Mg3(BO3)(OH)3 (P63/m) by DFT-r2SCAN => EFG tensor eigenvalue Vzz for Mg 0.70 ×10²¹ V/m², Mg quadrupolar asymmetry parameter ηQ 0.23, absolute value of eQV_zz/h at the magnesium nucleus 3.38 MHz, highest zero-field quadrupole resonance frequency of the Mg nuclei 1.00 MHz, EFG tensor eigenvalue Vzz for H 4.55 ×10²¹ V/m², H quadrupolar asymmetry parameter ηQ 0.00
TlCuZrS3 (Cmcm) by DFT-r2SCAN => stiffness coefficient c44 11.4 GPa, stiffness coefficient c55 35.6 GPa, stiffness coefficient c66 22.3 GPa
CaMg3Ni2 (P6/mmm) by DFT-r2SCAN => free-carrier plasma frequency 4.62 eV, rms electron group velocity at EF 5.35 ×10⁵ m/s, ρ0 × λ 13.1 ×10⁻¹⁶ Ω m², lowest Drude plasma frequency 3.88 eV, ωp,max 5.81 eV, ρλ along the most favorable axis 9.19 ×10⁻¹⁶ Ω m²
4H-BaMnO3 (P6_3/mmc) by r²SCAN+U => B0 132 GPa
monoclinic Ag3Co(NH3)2(CN)6 (C2/c) by r²SCAN+rVV10 => 2p orbital population per N atom (occupied states) 3.9, occupied N 2p band center relative to the valence band maximum -4.56 eV, 1s orbital population per H atom (occupied states) 0.4, occupied H 1s band center relative to the valence band maximum -7.36 eV
tetragonal CdGaAlSe4 (I-4) by r²SCAN + SOC => energy separation between the VBM and the split-off band 0.38 eV, SOC-induced valence-band spin splitting 0.00 meV, SOC-induced conduction-band spin splitting 0.00 meV, spin-splitting coefficient αCB 0.06 eV Å
triclinic IrNb4Se10 (P-1) by r²SCAN+rVV10 => Ir 5d contribution to N(EF) in states per eV per Ir atom 0.33, Nb 4d contribution to N(EF) in states per eV per Nb atom 0.88, Se 4p contribution to N(EF) in states per eV per Se atom 0.13
monoclinic Y6Sb5Te (C2/m) by r²SCAN+rVV10 => average interband contribution to Im(ε) in the 800–2500 nm range 3.0
cubic YPd4Ge12 (Im-3) by DFT-r2SCAN => volume-normalised absorption cross-section of a small spherical particle in water over 400–700 nm 11 μm²/μm³, volume-normalised absorption cross-section of a small spherical particle in water over 700–1350 nm 4.3 μm²/μm³
cubic Ca2NF (Fd-3m) by DFT-r2SCAN => EFG tensor eigenvalue Vzz for Ca 2.81 ×10²¹ V/m², Ca quadrupolar asymmetry parameter ηQ 0.00, absolute value of eQV_zz/h at the calcium nucleus 2.78 MHz, highest zero-field quadrupole resonance frequency of the Ca nuclei 0.595 MHz, EFG tensor eigenvalue Vzz for N -1.10 ×10²¹ V/m², N quadrupolar asymmetry parameter ηQ 0.00
monoclinic Tl3PrNd2Se6 (C2/m) by r²SCAN+rVV10 => effective hole mass along the ab-plane normal 0.19 mₑ, a-axis hole mass mh,a 0.38 mₑ, hole effective mass along [010] 0.38 mₑ
orthorhombic KCuZrTe2S (Cmcm) by r²SCAN+rVV10 => absolute value of eQV_zz/h at the copper nucleus 15.1 MHz, highest zero-field quadrupole resonance frequency of the Cu nuclei 8.53 MHz, EFG tensor eigenvalue Vzz for Zr -2.68 ×10²¹ V/m², Zr quadrupolar asymmetry parameter ηQ 0.14, absolute value of eQV_zz/h at the zirconium nucleus 11.4 MHz, highest zero-field quadrupole resonance frequency of the Zr nuclei 3.40 MHz
orthorhombic LaMgRh (Pnma) by DFT-r2SCAN => unscreened plasma energy of the conduction electrons 3.38 eV, lowest of the three principal unscreened plasma energies 2.91 eV, lowest plasmon energy 11.63 eV, solar absorptance αs (opaque) 42 %, visible light transmission (VLT) through a 10 nm film 21 %, width of the energy range where the principal components of Re ε differ in sign 0.00 eV
triclinic C10H14N3O8P (P-1) by r²SCAN+rVV10 => 2p orbital population per C atom (occupied states) 2.9, occupied C 2p band center relative to the valence band maximum -4.74 eV, 1s orbital population per H atom (occupied states) 0.6, occupied H 1s band center relative to the valence band maximum -4.97 eV, 3p orbital population per P atom (occupied states) 2.1, occupied P 3p band center relative to the valence band maximum -4.23 eV
monoclinic YMg3Pd (P2_1/m) by DFT-r2SCAN => EFG tensor eigenvalue Vzz for Y 4.79 ×10²¹ V/m², Y quadrupolar asymmetry parameter ηQ 0.43, EFG tensor eigenvalue Vzz for Pd 9.96 ×10²¹ V/m², Pd quadrupolar asymmetry parameter ηQ 0.50, absolute value of eQV_zz/h at the palladium nucleus 159 MHz, highest zero-field quadrupole resonance frequency of the Pd nuclei 45.7 MHz
V12Co3Ni (Pmmm) by DFT-r2SCAN => CIE L* 87, CIE a* -2, b* 6, chroma C* 6
rhombohedral CoPt2Cu (R-3m) by DFT-r2SCAN => B0 220 GPa
Ti4Ta2Al3C3 (C2/c) by DFT-r2SCAN => EFG tensor eigenvalue Vzz for Ta 11.5 ×10²¹ V/m², Ta quadrupolar asymmetry parameter ηQ 0.13, absolute value of eQV_zz/h at the tantalum nucleus 884 MHz, highest zero-field quadrupole resonance frequency of the Ta nuclei 189 MHz
rhombohedral Te4O9 (R-3) by r²SCAN+rVV10 => electron DOS effective mass 1.2 mₑ, effective density of states in the conduction band at 300 K 3.2e+19 cm⁻³, energy separation to the next conduction band 0.62 eV, effective hole mass 2.5 mₑ, mdh* 6.3 mₑ, valence band effective density of states Nv at 300 K 4e+20 cm⁻³
PbHgHF6 (P1) by DFT-r2SCAN => nearest-neighbour H–F distance 1.03 Å, nearest-neighbour Hg–F distance 2.20 Å, nearest-neighbour Pb–F distance 2.21 Å
orthorhombic La4Pt3Ga (Pmm2) by DFT-r2SCAN => imaginary dielectric function ε2 (interband only) at 0.5 eV 76, imaginary dielectric function ε2 (interband only) at 0.75 eV 46, imaginary dielectric function ε2 (interband only) at 1 eV 33, imaginary dielectric function ε2 (interband only) at 1.25 eV 24, imaginary dielectric function ε2 (interband only) at 1.5 eV 18, imaginary dielectric function ε2 (interband only) at 2 eV 12
tetragonal MgHf3Pd12 (P4/mmm) by DFT-r2SCAN => density of states at the Fermi energy 0.29 per eV per atom
hexagonal Lu8Te (P-62m) by DFT-r2SCAN => imaginary dielectric function ε2 (interband only) at 0.5 eV 38, imaginary dielectric function ε2 (interband only) at 0.75 eV 12, imaginary dielectric function ε2 (interband only) at 1 eV 17, imaginary dielectric function ε2 (interband only) at 1.25 eV 20, imaginary dielectric function ε2 (interband only) at 1.5 eV 22, imaginary dielectric function ε2 (interband only) at 2 eV 21
orthorhombic Mg2Ag4Zn (Cmmm) by DFT-r2SCAN => unscreened plasma energy of the conduction electrons 6.93 eV, lowest of the three principal unscreened plasma energies 5.83 eV, lowest plasmon energy 7.76 eV, Q_LSP (−ε′/ε″) at 633 nm 2.2, solar absorptance αs (opaque) 18 %, visible light transmission (VLT) through a 10 nm film 36 %
BaSr2TeO6 (R-3) by DFT-r2SCAN => absolute value of eQV_zz/h at the oxygen nucleus 6.29 MHz, highest zero-field quadrupole resonance frequency of the O nuclei 1.87 MHz
BaSr2O3 (P-3m1) by DFT-r2SCAN => stiffness coefficient c11 150 GPa, stiffness coefficient c12 51.8 GPa, stiffness coefficient c13 55.4 GPa, stiffness coefficient c33 153 GPa, stiffness coefficient c44 53.0 GPa, stiffness coefficient c14 4.9 GPa
AgTaO2(SeO3) (Pbcm) by DFT-r2SCAN => electron mass parallel to the c-axis 0.42 mₑ, electron effective mass along [010] 2.3 mₑ, electron effective mass along the a axis 7.8 mₑ
tetragonal V4Pt5Zn (P4/mmm) by DFT-r2SCAN => resistivity × MFP, worst axis 15.3 ×10⁻¹⁶ Ω m²
monoclinic Cs2Cu3TiF12 (P2_1/c) by r²SCAN shifted to the HSE06 gap => lowest photon energy with direct absorption coefficient α_dir ≥ 1 μm⁻¹ 5.21 eV, theoretical absorption onset energy minus bandgap 0.29 eV, lowest photon energy with direct absorption coefficient α_dir ≥ 10 μm⁻¹ 5.82 eV, direct absorption coefficient at 589 nm 0.00 per μm, η_max of an ideal 0.5 μm thick solar cell (direct transitions only) 0.0 %
NiRhRuO6 (P-31c) by DFT-r2SCAN => Curie–Weiss temperature -121 K
HfPdSb (Pnma) by DFT-r2SCAN => density of states at the Fermi energy 0.33 per eV per atom
orthorhombic Ac2IF5 (Immm) by DFT-r2SCAN => electron DOS effective mass 0.39 mₑ, effective density of states in the conduction band at 300 K 6.1e+18 cm⁻³, energy separation to the next conduction band 0.93 eV, effective hole mass 1.4 mₑ, mdh* 5.0 mₑ, valence band effective density of states Nv at 300 K 2.8e+20 cm⁻³